Relaxed structures from a DFT study of a Ga vacancy near the interface of pseudomorphic Al0.25Ga0.75N on GaN(0001)

They can include metastable forms and reference structures, such as a clean host or a free molecule. Learned potentials proposed many of the starting structures, and made any amorphous part.

A periodic cell (Al20Ga139N160, charge +1, net moment 4 μB), relaxed in r2SCAN:
319
Lattice="12.7344 0 0 0 11.0283 0 0 0 25.7721" pbc="T T T"
N 3.393 1.962 0.587
N 12.523 1.964 0.632
N 1.593 9.866 0.632
N 6.374 1.841 0.706
N 9.542 1.838 0.663
N 1.591 4.606 0.708
N 4.782 4.6 0.707
N 7.957 4.592 0.709
N 11.137 4.601 0.707
N 3.19 7.349 0.708
N 12.727 7.347 0.664
N 6.37 7.352 0.663
N 9.546 7.353 0.708
N 4.782 10.106 0.707
N 7.96 10.107 0.708
N 11.13 10.104 0.708
Ga 7.962 0.915 1.34
Ga 6.37 3.676 1.348
Ga 9.546 3.67 1.337
Ga 1.587 6.45 1.339
Ga 4.792 6.439 1.34
Ga 7.953 6.432 1.336
Ga 11.134 6.44 1.34
Ga 6.377 9.178 1.338
Ga 4.804 0.894 1.36
Ga 11.097 0.89 1.361
Ga 0.006 3.728 1.371
Ga 3.177 3.717 1.36
Ga 3.231 9.176 1.372
Ga 9.537 9.182 1.351
Ga 12.685 9.17 1.361
N 4.78 0.915 3.3
N 7.959 0.918 3.292
N 11.13 0.915 3.3
N 3.183 3.685 3.3
N 6.366 3.675 3.299
N 9.549 3.673 3.292
N 12.732 3.687 3.307
N 1.589 6.436 3.294
N 4.779 6.435 3.292
N 7.955 6.434 3.292
N 11.139 6.436 3.293
N 3.191 9.186 3.307
N 6.366 9.188 3.293
N 9.549 9.19 3.301
N 12.723 9.183 3.3
N 1.589 0.919 3.549
Ga 6.376 1.841 3.941
Ga 9.538 1.841 3.945
Ga 3.226 1.864 3.948
Ga 12.686 1.864 3.946
Ga 4.784 4.603 3.941
Ga 7.958 4.597 3.935
Ga 11.129 4.603 3.941
Ga 3.187 7.341 3.942
Ga 12.728 7.342 3.946
Ga 6.37 7.353 3.941
Ga 9.545 7.352 3.938
Ga 1.589 10.057 3.946
Ga 7.956 10.108 3.94
Ga 1.591 4.602 3.951
Ga 4.782 10.106 3.951
Ga 11.134 10.106 3.952
N 3.189 1.843 5.899
N 6.367 1.838 5.889
N 9.548 1.838 5.891
N 12.725 1.843 5.898
N 1.591 4.597 5.895
N 4.775 4.596 5.889
N 7.958 4.595 5.887
N 11.139 4.597 5.889
N 3.184 7.351 5.89
N 6.367 7.353 5.89
N 9.549 7.352 5.889
N 12.732 7.351 5.892
N 1.59 10.101 5.898
N 4.776 10.109 5.895
N 7.957 10.11 5.889
N 11.14 10.109 5.896
Ga 1.59 0.919 6.53
Ga 4.781 0.917 6.539
Ga 7.957 0.918 6.535
Ga 11.134 0.917 6.539
Ga 3.184 3.684 6.539
Ga 6.368 3.677 6.533
Ga 9.547 3.677 6.533
Ga 12.731 3.684 6.539
Ga 1.591 6.436 6.537
Ga 4.777 6.434 6.534
Ga 7.958 6.432 6.532
Ga 11.138 6.434 6.535
Ga 3.188 9.186 6.539
Ga 6.369 9.189 6.535
Ga 9.546 9.188 6.535
Ga 12.727 9.186 6.54
N 1.59 0.919 8.478
N 4.775 0.919 8.484
N 7.957 0.919 8.483
N 11.141 0.919 8.485
N 3.183 3.678 8.484
N 6.366 3.676 8.484
N 9.549 3.677 8.482
N 12.733 3.677 8.487
N 1.591 6.434 8.484
N 4.774 6.434 8.482
N 7.958 6.433 8.481
N 11.141 6.434 8.483
N 3.183 9.19 8.487
N 6.366 9.191 8.483
N 9.549 9.19 8.486
N 12.732 9.19 8.485
Ga -0.001 1.837 9.125
Ga 3.182 1.838 9.122
Ga 6.367 1.838 9.126
Ga 9.548 1.839 9.123
Ga 1.592 4.597 9.127
Ga 4.775 4.597 9.126
Ga 7.959 4.596 9.124
Ga 11.139 4.597 9.126
Ga 3.183 7.35 9.127
Ga 6.367 7.352 9.122
Ga 9.549 7.351 9.125
Ga 12.733 7.351 9.124
Ga 1.589 10.111 9.125
Ga 4.777 10.11 9.126
Ga 7.957 10.11 9.126
Ga 11.141 10.11 9.126
N 0 1.836 11.075
N 3.183 1.839 11.07
N 6.366 1.836 11.076
N 9.55 1.839 11.071
N 1.593 4.597 11.077
N 4.772 4.597 11.076
N 7.96 4.597 11.075
N 11.139 4.597 11.076
N -0.001 7.353 11.072
N 3.183 7.35 11.077
N 6.367 7.353 11.07
N 9.55 7.35 11.076
N 1.589 10.112 11.075
N 4.777 10.111 11.076
N 7.956 10.111 11.076
N 11.144 10.111 11.076
Ga 1.593 0.921 11.717
Ga 4.773 0.921 11.717
Ga 7.96 0.92 11.717
Ga 11.14 0.921 11.717
Ga -0.001 3.676 11.706
Ga 3.183 3.675 11.717
Ga 6.367 3.677 11.706
Ga 9.55 3.675 11.717
Ga 1.589 6.435 11.717
Ga 4.777 6.435 11.717
Ga 7.957 6.435 11.716
Ga 11.143 6.435 11.717
Ga -0.001 9.189 11.717
Ga 3.183 9.191 11.706
Ga 6.367 9.189 11.717
Ga 9.55 9.191 11.706
N 6.366 3.677 13.65
N 9.55 9.191 13.65
N 1.622 0.938 13.674
N 4.744 0.938 13.674
N 7.989 0.938 13.674
N 11.111 0.938 13.674
N 3.183 3.641 13.674
N 9.55 3.641 13.673
N -0.001 3.677 13.65
N 1.56 6.452 13.674
N 4.806 6.452 13.674
N 7.927 6.452 13.673
N 11.173 6.452 13.674
N -0.001 9.155 13.674
N 3.183 9.191 13.65
N 6.366 9.155 13.673
Ga -0.001 1.839 14.29
Al 3.183 1.839 14.277
Ga 6.367 1.839 14.289
Al 9.55 1.839 14.277
Ga 1.591 4.595 14.29
Ga 4.775 4.596 14.289
Ga 7.958 4.596 14.289
Ga 11.142 4.596 14.289
Al -0.001 7.353 14.277
Ga 3.183 7.353 14.289
Al 6.367 7.353 14.276
Ga 9.55 7.353 14.289
Ga 1.591 10.11 14.29
Ga 4.775 10.11 14.29
Ga 7.959 10.11 14.289
Ga 11.142 10.11 14.29
N 3.183 1.839 16.171
N 9.551 1.839 16.17
N 0 1.875 16.246
N 6.367 1.875 16.245
N 1.561 4.578 16.246
N 4.806 4.578 16.245
N 7.928 4.578 16.244
N 11.173 4.578 16.245
N 0 7.353 16.17
N 3.184 7.389 16.245
N 6.367 7.353 16.169
N 9.55 7.389 16.244
N 1.622 10.093 16.246
N 4.744 10.092 16.246
N 7.99 10.092 16.244
N 11.111 10.092 16.246
Ga 1.598 0.924 16.846
Ga 4.769 0.924 16.846
Ga 7.965 0.923 16.845
Ga 11.136 0.924 16.846
Al -0.001 3.677 16.842
Ga 3.184 3.67 16.846
Al 6.367 3.677 16.841
Ga 9.55 3.67 16.846
Ga 1.585 6.438 16.844
Ga 4.782 6.438 16.845
Ga 7.953 6.437 16.846
Ga 11.148 6.438 16.845
Ga 0 9.184 16.846
Al 3.183 9.191 16.842
Ga 6.368 9.184 16.845
Al 9.55 9.191 16.841
N -0.001 3.677 18.736
N 6.368 3.678 18.734
N 3.183 9.191 18.736
N 9.549 9.19 18.734
N 1.625 0.939 18.807
N 4.743 0.94 18.805
N 7.992 0.938 18.803
N 11.109 0.939 18.805
N 3.184 3.639 18.806
N 9.55 3.639 18.804
N 1.559 6.454 18.802
N 4.809 6.454 18.803
N 7.926 6.453 18.805
N 11.175 6.454 18.804
N 0 9.153 18.805
N 6.368 9.152 18.803
Ga -0.001 1.846 19.402
Al 3.184 1.84 19.402
Ga 6.37 1.847 19.401
Al 9.55 1.84 19.402
Ga 1.586 4.595 19.399
Ga 4.783 4.594 19.401
Ga 7.954 4.593 19.405
Ga 11.146 4.594 19.402
Al 0 7.352 19.402
Ga 3.184 7.358 19.402
Al 6.368 7.353 19.404
Ga 9.55 7.359 19.404
Ga 1.597 10.106 19.402
Ga 4.772 10.106 19.399
Ga 7.964 10.107 19.404
Ga 11.135 10.106 19.4
N 3.184 1.84 21.299
N 9.549 1.84 21.294
N 0 7.351 21.294
N 6.369 7.353 21.296
N 0 1.877 21.369
N 6.37 1.879 21.362
N 1.558 4.581 21.36
N 4.812 4.579 21.362
N 7.927 4.577 21.366
N 11.173 4.578 21.364
N 3.184 7.39 21.363
N 9.55 7.391 21.366
N 1.624 10.091 21.369
N 4.746 10.089 21.359
N 7.992 10.091 21.365
N 11.106 10.09 21.36
Ga 1.597 0.923 21.948
Ga 4.778 0.92 21.949
Ga 3.185 3.68 21.95
Ga 7.966 0.923 21.962
Ga 11.13 0.92 21.954
Al 0 3.684 21.956
Al 6.368 3.677 21.965
Ga 9.55 3.67 21.964
Ga 1.586 6.441 21.963
Ga 4.784 6.439 21.962
Ga 7.953 6.437 21.964
Ga 11.147 6.438 21.963
Al 3.189 9.188 21.956
Ga 6.369 9.182 21.963
Al 9.549 9.19 21.965
Ga 12.727 9.181 21.954
N 1.627 0.941 23.942
N 4.748 0.934 23.909
N 7.994 0.939 23.925
N 11.104 0.935 23.914
N 3.182 3.647 23.909
N 9.552 3.636 23.927
N 0.003 3.686 23.852
N 6.366 3.676 23.862
N 1.557 6.459 23.927
N 4.811 6.455 23.924
N 7.924 6.452 23.925
N 11.177 6.455 23.925
N 3.191 9.191 23.851
N 6.368 9.15 23.925
N 9.55 9.19 23.862
N 12.727 9.151 23.914
Al 3.194 1.846 24.476
Ga 6.369 1.842 24.519
Al 9.55 1.838 24.529
Ga 12.731 1.846 24.48
Ga 1.589 4.598 24.517
Ga 4.78 4.596 24.519
Ga 7.956 4.593 24.523
Ga 11.146 4.596 24.52
Ga 3.187 7.358 24.52
Al 6.369 7.352 24.532
Ga 9.549 7.356 24.522
Al 12.732 7.354 24.53
Ga 1.595 10.104 24.48
Ga 4.775 10.107 24.517
Ga 7.962 10.107 24.522
Ga 11.135 10.107 24.518

A periodic cell (Al20Ga139N160, charge +2, net moment 1 μB), relaxed in r2SCAN:
319
Lattice="12.7344 0 0 0 11.0283 0 0 0 25.7721" pbc="T T T"
N 3.333 1.933 0.609
N 9.611 1.843 0.664
N 6.419 1.859 0.701
N 1.623 4.631 0.688
N 7.978 4.594 0.706
N 11.156 4.59 0.697
N 4.793 4.66 0.709
N 9.547 7.342 0.702
N 0.012 7.371 0.677
N 3.175 7.445 0.724
N 6.379 7.375 0.666
N 4.784 10.133 0.714
N 7.969 10.118 0.708
N 11.129 10.073 0.708
N 1.531 10.319 0.974
Ga 7.947 0.921 1.344
Ga 4.763 0.963 1.301
Ga 3.222 3.645 1.308
Ga 6.362 3.691 1.333
Ga 7.94 6.429 1.338
Ga 4.786 6.477 1.34
Ga 11.134 6.471 1.344
Ga 6.366 9.198 1.341
Ga 10.942 0.754 1.444
Ga 9.549 3.675 1.353
Ga 0.041 4.003 1.442
Ga 1.626 6.496 1.351
Ga 9.505 9.151 1.359
Ga 12.692 9.164 1.402
Ga 3.216 9.274 1.417
N 1.16 0.544 1.619
N 1.497 0.711 3.015
N 4.786 0.884 3.267
N 7.964 0.899 3.291
N 11.116 0.879 3.308
N 0.007 3.631 3.279
N 3.174 3.644 3.268
N 9.547 3.649 3.292
N 6.366 3.657 3.286
N 1.589 6.404 3.295
N 4.778 6.413 3.292
N 7.954 6.414 3.289
N 11.139 6.391 3.288
N 12.7 9.121 3.326
N 3.201 9.15 3.338
N 6.37 9.169 3.293
N 9.545 9.162 3.301
Ga 3.191 1.792 3.81
Ga -0.001 1.774 3.871
Ga 6.36 1.822 3.927
Ga 4.777 4.569 3.924
Ga 7.945 4.58 3.937
Ga 6.365 7.334 3.944
Ga 9.54 7.32 3.948
Ga 1.583 9.989 3.948
Ga 4.792 10.091 3.95
Ga 7.951 10.088 3.946
Ga 9.519 1.831 3.968
Ga 1.627 4.57 3.951
Ga 11.115 4.564 3.958
Ga 3.198 7.311 3.955
Ga 12.725 7.29 3.966
Ga 11.127 10.047 3.982
N 0.009 1.799 5.815
N 3.15 1.791 5.787
N 6.361 1.815 5.875
N 9.548 1.816 5.895
N 1.586 4.567 5.879
N 4.768 4.566 5.873
N 7.957 4.572 5.883
N 11.143 4.564 5.886
N 3.179 7.322 5.895
N 6.364 7.328 5.889
N 9.551 7.326 5.89
N 12.731 7.317 5.9
N 1.583 10.079 5.873
N 4.776 10.083 5.889
N 7.957 10.086 5.889
N 11.137 10.081 5.904
Ga 1.589 0.888 6.514
Ga 4.76 0.898 6.501
Ga 7.947 0.894 6.537
Ga 11.144 0.896 6.525
Ga 0.002 3.639 6.517
Ga 3.18 3.631 6.498
Ga 6.362 3.653 6.527
Ga 9.542 3.655 6.541
Ga 1.592 6.404 6.544
Ga 4.774 6.402 6.534
Ga 7.954 6.41 6.536
Ga 11.137 6.405 6.545
Ga 3.187 9.162 6.532
Ga 6.365 9.166 6.538
Ga 9.539 9.163 6.547
Ga 12.729 9.158 6.543
N 3.18 3.647 8.45
N 1.588 0.9 8.457
N 4.765 0.906 8.454
N 7.955 0.901 8.479
N 11.146 0.903 8.467
N 12.732 3.649 8.463
N 6.365 3.659 8.475
N 9.549 3.659 8.481
N 1.59 6.41 8.483
N 4.773 6.412 8.478
N 7.957 6.416 8.481
N 11.14 6.412 8.485
N -0.001 9.17 8.481
N 3.179 9.172 8.477
N 6.365 9.173 8.482
N 9.548 9.171 8.489
Ga 0.001 1.817 9.122
Ga 3.18 1.819 9.114
Ga 6.359 1.82 9.115
Ga 9.549 1.82 9.12
Ga 1.594 4.569 9.114
Ga 4.769 4.573 9.114
Ga 7.956 4.579 9.126
Ga 11.143 4.574 9.124
Ga -0.001 7.331 9.127
Ga 3.183 7.332 9.124
Ga 6.364 7.334 9.123
Ga 9.548 7.331 9.131
Ga 1.59 10.093 9.122
Ga 4.773 10.097 9.115
Ga 7.954 10.093 9.129
Ga 11.143 10.094 9.124
N 0.001 1.824 11.07
N 3.181 1.827 11.06
N 6.365 1.825 11.067
N 9.552 1.827 11.066
N 1.594 4.583 11.065
N 4.769 4.584 11.066
N 7.961 4.586 11.074
N 11.143 4.584 11.073
N 0 7.342 11.072
N 3.183 7.34 11.072
N 6.366 7.342 11.069
N 9.551 7.339 11.078
N 1.589 10.103 11.07
N 4.776 10.103 11.067
N 7.957 10.101 11.076
N 11.145 10.102 11.073
Ga 1.594 0.911 11.717
Ga 4.772 0.911 11.713
Ga 7.959 0.912 11.714
Ga 11.141 0.911 11.717
Ga 0.002 3.666 11.706
Ga 3.183 3.663 11.713
Ga 6.365 3.666 11.7
Ga 9.551 3.664 11.716
Ga 1.591 6.422 11.713
Ga 4.776 6.423 11.713
Ga 7.956 6.425 11.718
Ga 11.144 6.423 11.718
Ga 0 9.18 11.716
Ga 3.184 9.182 11.702
Ga 6.365 9.18 11.714
Ga 9.551 9.182 11.707
N 6.367 3.675 13.646
N 3.184 9.19 13.648
N 1.624 0.936 13.674
N 4.745 0.936 13.671
N 7.992 0.937 13.673
N 11.114 0.936 13.676
N 3.184 3.639 13.672
N 9.553 3.639 13.674
N 0.002 3.674 13.652
N 1.562 6.448 13.672
N 4.807 6.45 13.671
N 11.175 6.449 13.676
N 7.929 6.45 13.674
N 0.002 9.154 13.675
N 6.367 9.154 13.671
N 9.553 9.19 13.652
Ga 0.002 1.838 14.292
Al 3.185 1.838 14.277
Ga 6.368 1.838 14.286
Al 9.553 1.838 14.278
Ga 1.593 4.595 14.291
Ga 4.777 4.595 14.286
Ga 7.96 4.594 14.286
Ga 11.145 4.594 14.291
Al 0.003 7.352 14.276
Ga 3.185 7.352 14.286
Al 6.368 7.352 14.275
Ga 9.552 7.352 14.29
Ga 1.594 10.109 14.29
Ga 4.776 10.109 14.287
Ga 7.96 10.109 14.287
Ga 11.144 10.109 14.291
N 3.186 1.845 16.175
N 9.556 1.844 16.176
N 6.37 1.881 16.244
N 4.81 4.586 16.244
N 7.931 4.584 16.245
N 0.004 7.36 16.173
N 3.186 7.396 16.245
N 6.37 7.36 16.171
N 9.554 7.395 16.249
N 4.748 10.098 16.245
N 7.992 10.098 16.247
N 0.004 1.881 16.255
N 1.563 4.586 16.252
N 11.178 4.585 16.252
N 1.626 10.1 16.25
N 11.115 10.1 16.253
Ga 1.602 0.931 16.849
Ga 4.775 0.928 16.844
Ga 7.967 0.929 16.843
Al 0.004 3.685 16.847
Ga 3.189 3.679 16.842
Al 6.37 3.685 16.839
Ga 9.552 3.678 16.843
Ga 1.591 6.449 16.847
Ga 4.784 6.447 16.845
Ga 7.955 6.445 16.844
Ga 11.153 6.448 16.846
Ga 0.004 9.191 16.845
Al 3.188 9.198 16.841
Ga 6.369 9.191 16.846
Al 9.552 9.198 16.843
Ga 11.141 0.93 16.851
N 6.372 3.692 18.734
N 3.188 9.207 18.738
N 9.555 9.205 18.742
N 1.629 0.954 18.821
N 4.75 0.95 18.806
N 7.997 0.952 18.805
N 11.118 0.952 18.826
N 0.005 3.69 18.752
N 3.191 3.657 18.804
N 9.554 3.654 18.807
N 1.565 6.475 18.813
N 4.811 6.472 18.808
N 7.929 6.467 18.807
N 11.182 6.472 18.812
N 0.006 9.168 18.811
N 6.37 9.168 18.809
Ga 0.008 1.861 19.406
Al 3.198 1.859 19.394
Ga 6.373 1.861 19.399
Al 9.549 1.856 19.397
Ga 1.6 4.617 19.393
Ga 4.79 4.613 19.4
Ga 7.955 4.608 19.401
Ga 11.145 4.614 19.395
Al 0.006 7.372 19.411
Ga 3.192 7.381 19.412
Al 6.371 7.369 19.405
Ga 9.552 7.373 19.403
Ga 1.605 10.115 19.399
Ga 4.773 10.12 19.409
Ga 7.966 10.122 19.403
Ga 11.143 10.111 19.401
N 3.205 1.868 21.289
N 9.551 1.862 21.297
N 0.007 7.387 21.315
N 6.372 7.374 21.299
N 0.011 1.901 21.423
N 6.378 1.9 21.363
N 1.573 4.614 21.36
N 4.819 4.606 21.363
N 7.932 4.596 21.367
N 11.173 4.609 21.366
N 3.191 7.428 21.385
N 9.552 7.41 21.371
N 1.632 10.109 21.372
N 4.74 10.108 21.378
N 7.996 10.112 21.37
N 11.12 10.097 21.381
Ga 1.655 0.929 21.921
Ga 11.11 0.923 21.912
Al 0.009 3.744 21.917
Ga 4.789 0.943 21.963
Ga 7.962 0.942 21.964
Ga 3.2 3.701 21.954
Al 6.371 3.699 21.965
Ga 9.55 3.695 21.958
Ga 1.599 6.473 21.967
Ga 4.787 6.464 21.97
Ga 7.952 6.455 21.962
Ga 11.151 6.472 21.962
Ga 0.021 9.212 21.989
Al 3.184 9.223 21.999
Ga 6.369 9.203 21.966
Al 9.546 9.205 21.965
N 1.66 0.985 23.932
N 4.759 0.96 23.908
N 8.014 0.962 23.929
N 11.119 0.951 23.938
N 0.009 3.734 23.853
N 3.192 3.68 23.903
N 6.37 3.702 23.862
N 9.564 3.656 23.929
N 1.565 6.491 23.934
N 4.806 6.496 23.933
N 7.926 6.472 23.927
N 11.19 6.486 23.934
N 6.368 9.175 23.929
N 9.556 9.21 23.866
N 3.147 9.26 23.924
N 0.034 9.204 23.984
Ga 0.022 1.871 24.092
Ga 6.373 1.867 24.524
Al 9.558 1.864 24.527
Ga 1.626 4.635 24.501
Ga 4.785 4.628 24.53
Ga 7.953 4.612 24.522
Ga 11.139 4.629 24.503
Al 0.016 7.383 24.542
Ga 3.189 7.407 24.537
Al 6.37 7.378 24.537
Ga 9.546 7.371 24.515
Ga 4.781 10.146 24.534
Ga 7.96 10.129 24.521
Ga 11.138 10.106 24.521
Al 3.232 1.895 24.575
Ga 1.591 10.216 24.621

A periodic cell (Al20Ga139N160, charge +1, net moment 2 μB), relaxed in r2SCAN:
319
Lattice="12.7344 0 0 0 11.0283 0 0 0 25.7721" pbc="T T T"
N 3.379 1.964 0.576
N 0.172 1.533 0.704
N 9.605 1.822 0.671
N 6.4 1.85 0.716
N 11.218 4.517 0.723
N 1.605 4.593 0.707
N 4.783 4.649 0.718
N 7.98 4.585 0.713
N 9.559 7.313 0.715
N 0.006 7.385 0.67
N 6.363 7.367 0.668
N 3.134 7.455 0.722
N 4.746 10.139 0.705
N 7.943 10.104 0.713
N 11.077 10.068 0.703
N 1.405 10.404 0.702
N 1.333 0.767 1.002
Ga 4.785 0.944 1.343
Ga 7.983 0.919 1.339
Ga 3.204 3.691 1.345
Ga 6.37 3.693 1.344
Ga 9.573 3.656 1.341
Ga 7.945 6.425 1.337
Ga 11.168 6.401 1.337
Ga 1.58 6.451 1.34
Ga 4.758 6.492 1.338
Ga 6.343 9.196 1.337
Ga 11.132 0.841 1.36
Ga 0.092 3.593 1.36
Ga 9.508 9.149 1.353
Ga 12.657 9.205 1.359
Ga 3.137 9.315 1.358
N 4.732 0.929 3.296
N 7.965 0.921 3.295
N 11.185 0.907 3.3
N 0.041 3.59 3.295
N 3.164 3.644 3.296
N 6.358 3.684 3.296
N 9.56 3.666 3.291
N 1.581 6.432 3.29
N 7.947 6.431 3.291
N 11.163 6.414 3.29
N 4.744 6.456 3.292
N 0.009 9.226 3.298
N 6.343 9.196 3.291
N 9.54 9.175 3.302
N 3.119 9.269 3.294
Ga 6.356 1.847 3.933
Ga 9.568 1.835 3.942
Ga 1.596 4.591 3.939
Ga 4.763 4.599 3.931
Ga 7.96 4.591 3.932
Ga 11.165 4.56 3.927
Ga 9.55 7.331 3.933
Ga 0.005 7.364 3.941
Ga 3.153 7.389 3.928
Ga 6.355 7.354 3.935
Ga 4.759 10.123 3.939
Ga 7.946 10.105 3.936
Ga 0.102 1.748 3.966
Ga 3.118 1.807 3.952
Ga 11.125 10.098 3.952
Ga 1.558 10.244 3.967
N 0.004 1.829 5.912
N 3.171 1.836 5.901
N 6.361 1.838 5.881
N 9.553 1.833 5.886
N 1.587 4.599 5.885
N 4.768 4.599 5.88
N 7.959 4.591 5.882
N 11.15 4.587 5.876
N 9.549 7.344 5.882
N 3.174 7.366 5.877
N 6.362 7.353 5.884
N 12.73 7.358 5.885
N 1.58 10.122 5.912
N 4.766 10.111 5.885
N 7.952 10.107 5.885
N 11.133 10.105 5.894
Ga 4.773 0.919 6.531
Ga 7.955 0.918 6.525
Ga 11.138 0.914 6.539
Ga 0.001 3.674 6.535
Ga 3.18 3.682 6.531
Ga 6.363 3.678 6.525
Ga 9.552 3.675 6.525
Ga 1.588 6.439 6.528
Ga 4.766 6.439 6.521
Ga 7.954 6.43 6.525
Ga 11.141 6.427 6.523
Ga 3.176 9.197 6.535
Ga 6.36 9.19 6.527
Ga 9.54 9.183 6.53
Ga 12.725 9.191 6.539
Ga 1.589 0.921 6.574
N 1.59 0.921 8.509
N 4.772 0.921 8.479
N 7.956 0.92 8.475
N 11.14 0.918 8.485
N 3.181 3.678 8.479
N 6.363 3.678 8.477
N 9.55 3.677 8.475
N 12.733 3.676 8.484
N 1.589 6.435 8.476
N 4.769 6.436 8.472
N 7.955 6.433 8.475
N 11.14 6.431 8.474
N 3.179 9.193 8.485
N 6.362 9.192 8.477
N 9.546 9.189 8.481
N 12.73 9.191 8.486
Ga 3.185 1.843 9.129
Ga 6.365 1.839 9.119
Ga 9.546 1.839 9.119
Ga 12.728 1.839 9.133
Ga 1.591 4.598 9.123
Ga 4.772 4.599 9.118
Ga 7.958 4.596 9.117
Ga 11.139 4.596 9.121
Ga 9.547 7.349 9.119
Ga 3.18 7.352 9.122
Ga 6.363 7.353 9.115
Ga 12.73 7.351 9.12
Ga 1.587 10.107 9.133
Ga 4.773 10.112 9.123
Ga 7.953 10.111 9.119
Ga 11.137 10.109 9.126
N 3.184 1.841 11.075
N 6.366 1.837 11.072
N 9.548 1.84 11.068
N 12.731 1.838 11.081
N 1.593 4.598 11.074
N 4.772 4.599 11.071
N 7.96 4.598 11.07
N 11.138 4.598 11.073
N 3.182 7.351 11.073
N 6.365 7.354 11.065
N 9.549 7.35 11.071
N 12.732 7.353 11.069
N 1.587 10.111 11.082
N 4.776 10.113 11.075
N 7.954 10.112 11.072
N 11.142 10.111 11.077
Ga 1.592 0.922 11.718
Ga 4.774 0.922 11.717
Ga 7.959 0.921 11.714
Ga 11.137 0.921 11.717
Ga 3.183 3.678 11.716
Ga 6.366 3.678 11.701
Ga 9.548 3.676 11.714
Ga 12.732 3.679 11.706
Ga 1.588 6.436 11.715
Ga 4.776 6.436 11.713
Ga 7.955 6.435 11.712
Ga 11.141 6.435 11.715
Ga 3.183 9.191 11.706
Ga 6.365 9.19 11.713
Ga 9.547 9.19 11.703
Ga 12.731 9.188 11.718
N 6.367 3.679 13.647
N 9.549 9.191 13.649
N 1.622 0.94 13.675
N 4.745 0.939 13.674
N 7.99 0.939 13.672
N 11.11 0.939 13.675
N 3.183 3.644 13.674
N 9.55 3.643 13.672
N -0.001 3.679 13.651
N 1.56 6.454 13.673
N 4.806 6.454 13.671
N 7.927 6.453 13.671
N 11.172 6.453 13.673
N 3.183 9.192 13.651
N 6.367 9.156 13.671
N 12.732 9.156 13.675
Ga -0.001 1.841 14.289
Al 3.184 1.841 14.276
Ga 6.368 1.841 14.288
Al 9.55 1.841 14.276
Ga 1.591 4.598 14.289
Ga 4.776 4.598 14.288
Ga 7.958 4.598 14.288
Ga 11.141 4.598 14.289
Ga 3.183 7.354 14.289
Al 6.367 7.354 14.275
Ga 9.549 7.354 14.289
Al 12.733 7.354 14.277
Ga 1.591 10.111 14.289
Ga 4.775 10.111 14.288
Ga 7.958 10.111 14.288
Ga 11.14 10.111 14.29
N 3.185 1.842 16.171
N 9.551 1.842 16.171
N 0 1.877 16.247
N 6.37 1.878 16.244
N 1.561 4.581 16.246
N 4.808 4.582 16.244
N 7.93 4.58 16.245
N 11.173 4.58 16.246
N 0 7.354 16.172
N 3.184 7.39 16.245
N 6.368 7.355 16.17
N 9.551 7.39 16.246
N 1.622 10.094 16.247
N 4.745 10.093 16.245
N 7.99 10.094 16.245
N 11.111 10.093 16.247
Ga 1.599 0.926 16.844
Ga 4.773 0.925 16.843
Ga 7.966 0.925 16.846
Ga 11.136 0.925 16.845
Al 0 3.68 16.842
Ga 3.185 3.675 16.844
Al 6.369 3.68 16.842
Ga 9.551 3.672 16.848
Ga 1.586 6.44 16.847
Ga 4.782 6.441 16.846
Ga 7.953 6.439 16.848
Ga 11.148 6.439 16.849
Ga -0.001 9.185 16.846
Al 3.185 9.193 16.841
Ga 6.368 9.185 16.847
Al 9.55 9.192 16.844
N 0.001 3.681 18.736
N 6.371 3.681 18.735
N 3.185 9.193 18.735
N 9.55 9.191 18.738
N 1.628 0.942 18.805
N 4.749 0.941 18.802
N 7.996 0.941 18.805
N 11.11 0.94 18.806
N 3.187 3.647 18.803
N 9.553 3.641 18.809
N 1.56 6.457 18.808
N 4.81 6.459 18.806
N 7.927 6.455 18.809
N 11.176 6.454 18.809
N -0.001 9.153 18.807
N 6.369 9.155 18.806
Ga 0 1.849 19.397
Al 3.192 1.846 19.392
Al 9.552 1.841 19.406
Ga 6.373 1.85 19.402
Ga 1.587 4.597 19.403
Ga 4.787 4.599 19.403
Ga 7.956 4.595 19.409
Ga 11.15 4.594 19.409
Al 0 7.353 19.407
Ga 3.185 7.363 19.407
Al 6.369 7.356 19.408
Ga 9.551 7.359 19.409
Ga 1.598 10.107 19.396
Ga 4.771 10.109 19.402
Ga 7.965 10.11 19.407
Ga 11.135 10.107 19.402
N 9.555 1.841 21.3
N 3.2 1.851 21.28
N -0.001 7.353 21.302
N 6.369 7.357 21.301
N 0.001 1.879 21.362
N 6.378 1.884 21.363
N 1.559 4.582 21.367
N 4.818 4.589 21.364
N 7.932 4.579 21.372
N 11.181 4.576 21.376
N 3.183 7.398 21.373
N 9.553 7.388 21.372
N 1.623 10.092 21.361
N 4.741 10.093 21.364
N 7.991 10.094 21.37
N 11.106 10.09 21.368
Ga 1.615 0.935 21.916
Ga 4.783 0.928 21.949
Ga 3.193 3.684 21.949
Ga 7.97 0.926 21.97
Ga 11.137 0.921 21.953
Al 0.006 3.676 21.966
Al 6.371 3.682 21.971
Ga 9.554 3.671 21.971
Ga 1.587 6.441 21.968
Ga 4.782 6.446 21.971
Ga 7.952 6.439 21.97
Ga 11.149 6.435 21.973
Al 3.183 9.198 21.963
Ga 6.366 9.188 21.967
Al 9.545 9.188 21.968
Ga 12.73 9.184 21.954
N 4.762 0.946 23.901
N 8.007 0.942 23.933
N 11.121 0.931 23.926
N 1.661 0.96 23.872
N 9.561 3.634 23.935
N 0.016 3.655 23.879
N 3.194 3.66 23.901
N 6.369 3.685 23.869
N 11.185 6.443 23.941
N 1.556 6.458 23.934
N 4.799 6.474 23.936
N 7.919 6.454 23.932
N 3.165 9.216 23.875
N 6.359 9.158 23.929
N 9.541 9.18 23.864
N 12.73 9.158 23.927
Ga 1.575 10.157 24.45
Ga 0.035 1.804 24.451
Ga 6.377 1.849 24.53
Al 9.566 1.836 24.538
Al 3.212 1.86 24.491
Ga 1.605 4.595 24.52
Ga 4.782 4.61 24.531
Ga 7.961 4.593 24.529
Ga 11.162 4.577 24.533
Ga 9.549 7.344 24.53
Al 0.002 7.358 24.537
Ga 3.173 7.38 24.531
Al 6.364 7.361 24.539
Ga 4.771 10.128 24.518
Ga 7.957 10.108 24.528
Ga 11.12 10.095 24.521
